Compound; System; Method; Remark; Adsorption energy relative to that on the clean surface (positive = destabilized) [eV]
AlI3/Al3Sc(111) (Al/Sc termination, Cp precoverage 3.0 nm⁻²); 2.03 nm² cell; r2SCAN+rVV10//rev-vdW-DF2; "the same calculation in rev-vdW-DF2 missed its lab check on clean surfaces; an adsorbed state may be short-lived; may include a further rebuilding of the surface; the clean surface's cell may differ in width; it binds differently on the clean surface"; 1.37
CH3CHOH adsorbed on the Ru(0001) surface with 1.9 preadsorbed Cp ligands per nm²; 1.59 nm² cell; rev-vdW-DF2; "this method missed its lab check on clean surfaces; the clean surface's cell may differ in width"; 0.22
SiH3N(CH3)2* on Si-terminated TaSi2(10-12) precovered by N(CH3)2* at 3.9 nm⁻²; 1.53 nm² cell; optB88-vdW//rev-vdW-DF2; "the same calculation in rev-vdW-DF2 missed its lab check on clean surfaces; an adsorbed state may be short-lived; it may split as it lands; it binds differently on the clean surface"; 0.96
Rh(acac)(CO)2 adsorbed on Rh(211) precovered with 7.3 CO per nm²; 1.78 nm² cell, acac: acetylacetonate; r2SCAN+rVV10//rev-vdW-DF2; "the same calculation in rev-vdW-DF2 missed its lab check on clean surfaces; an adsorbed state may be short-lived; the slab's lower magnetic state isn't used; it binds differently on the clean surface"; 1.67
CH2CH2I adsorbed on the Ir(111) surface with 1.9 preadsorbed Cp ligands per nm²; 1.61 nm² cell; RPBE//rev-vdW-DF2; "the same calculation in rev-vdW-DF2 missed its lab check on clean surfaces; the layer has a lower arrangement that the search missed; the clean surface's cell may differ in width"; 0.50
Cu(dmap)2 adsorbed on Al-terminated θ-CuAl2(001) precovered with 21.9 Cu per nm²; 1.83 nm² cell, dmap: 1-dimethylamino-2-propoxide; optB88-vdW//rev-vdW-DF2; "the same calculation in rev-vdW-DF2 missed its lab check on clean surfaces; the surface itself rearranges; a bond is so stretched that an adsorbate may be little more than its pieces; the layer has a lower arrangement that the search missed; the layer is metastable; the clean surface was searched harder than the layer"; 0.64
Mo((CH3)3CN)2(N(CH3)2)2 adsorbed on Mo(321) precovered with 7.8 O per nm²; 1.67 nm² cell; optB88-vdW//rev-vdW-DF2; "the same calculation in rev-vdW-DF2 missed its lab check on clean surfaces; the layer rearranges into a higher form than its reference, and a lower one may exist; it may split as it lands; an adsorbed state may be short-lived"; 1.71
SiH3N(CH3)2* on (CH3)3CN-precovered Si-terminated t-MoSi2(112) (2.4 (CH3)3CN per nm²); 1.65 nm² cell; rev-vdW-DF2; "this method missed its lab check on clean surfaces; the clean surface's cell may differ in width; it binds differently on the clean surface"; 0.90
PF3 adsorbate on delta-Ni2Si(100) indexed with b < a < c, Ni termination, precovered with Si at 15.3 nm⁻²; 1.05 nm² cell; rev-vdW-DF2; "this method missed its lab check on clean surfaces; it binds differently on the clean surface"; 1.32
TiI4 adsorbed on Al-terminated γ-TiAl(110) precovered with 3.7 CH3CH(CH2)CH3 per nm²; 1.37 nm² cell; r2SCAN+rVV10//rev-vdW-DF2; "the same calculation in rev-vdW-DF2 missed its lab check on clean surfaces; the surface itself rearranges; the energy of spin polarization is rev-vdW-DF2's; an adsorbed state may be short-lived; may include a further rebuilding of the surface; the slab's lower magnetic state isn't used; it binds differently on the clean surface"; 0.13
MoI4 adsorbed on Si-terminated Mo3Si(110) precovered with 14.8 H per nm²; 1.35 nm² cell; rev-vdW-DF2; "this method missed its lab check on clean surfaces; the layer rearranges into a higher form than its reference, and a lower one may exist; an adsorbed state may be short-lived; it may split as it lands"; 0.75
SiH2I2 adsorbed on Si-terminated C54-TiSi2(111) precovered with 5.9 I per nm²; 1.36 nm² cell; optB88-vdW//rev-vdW-DF2; "the same calculation in rev-vdW-DF2 missed its lab check on clean surfaces; a pose with a barely broken bond is lower; an adsorbed state may be short-lived; it may split as it lands; the layer has a lower arrangement that the search missed; it binds differently on the clean surface"; -0.08
AlH(CH3) adsorbed on Al-terminated RuAl(100) precovered with 1.9 dmbd per nm²; 1.61 nm² cell, dmbd: 2,3-dimethylbutadiene; RPBE//rev-vdW-DF2; "the same calculation in rev-vdW-DF2 missed its lab check on clean surfaces; the program warned about an electronic state; the clean surface's cell may differ in width"; 0.00
SiH2CH3 adsorbed on Si-terminated CoSi2(111) precovered with 2.7 Me-amd per nm²; 1.49 nm² cell, Me-amd: N,N'-dimethylacetamidinate; r2SCAN+rVV10//rev-vdW-DF2; "the same calculation in rev-vdW-DF2 missed its lab check on clean surfaces; an adsorbed state may be short-lived; the layer has a lower arrangement that the search missed; the clean surface's cell may differ in width"; 0.08
SiHCl2 coadsorbed with a pre-existing acetylacetonate adlayer (2.6 acac per nm²) on a Co/Si-terminated CoSi(100) slab; 1.56 nm² cell, acac: acetylacetonate; r2SCAN+rVV10//rev-vdW-DF2; "the same calculation in rev-vdW-DF2 missed its lab check on clean surfaces; the slab's lower magnetic state isn't used; the clean surface's cell may differ in width"; 0.66
NiCp(NO) adsorbed on Si-terminated NiSi2(111) precovered with 5.2 I per nm²; 1.15 nm² cell; rev-vdW-DF2; "this method missed its lab check on clean surfaces; an adsorbed state may be short-lived; it binds differently on the clean surface"; 0.81
SiH3N(CH3)2 on NiSi(111) (Ni/Si termination) precovered by N,N′-diisopropylacetamidinate at 1.3 per nm²; 1.54 nm² cell, iPr-amd: N,N'-diisopropylacetamidinate; optB88-vdW//rev-vdW-DF2; "the same calculation in rev-vdW-DF2 missed its lab check on clean surfaces; an adsorbed state may be short-lived; it may split as it lands; the clean surface's cell may differ in width"; 0.53
SiH4 adsorbed on Ru/Si-terminated CsCl-type RuSi(110) precovered with 6.2 CO per nm²; 0.97 nm² cell; RPBE//rev-vdW-DF2; "the same calculation in rev-vdW-DF2 missed its lab check on clean surfaces; it may split as it lands; an adsorbed state may be short-lived"; 0.95
adsorbed SiF on tetragonal WSi2(112) (Si termination, 4.8 Cl/nm² preadsorbed); 1.24 nm² cell; rev-vdW-DF2; "this method missed its lab check on clean surfaces; the surface itself rearranges"; -0.14
atomic H adsorbed on Al/Ni-terminated NiAl(110) precovered with 1.2 iPr-dad per nm²; 1.64 nm² cell, iPr-dad: 1,4-diisopropyl-1,4-diazabutadiene; optB88-vdW//rev-vdW-DF2; "the same calculation in rev-vdW-DF2 missed its lab check on clean surfaces; the clean surface's cell may differ in width"; 0.01
Pt(CH3)2(CO)2 adsorbed on Si-terminated PtSi(011) (axes b < a < c) precovered with 3.8 CH3 per nm²; 1.58 nm² cell; RPBE//rev-vdW-DF2; "the same calculation in rev-vdW-DF2 missed its lab check on clean surfaces; it may split as it lands"; 0.33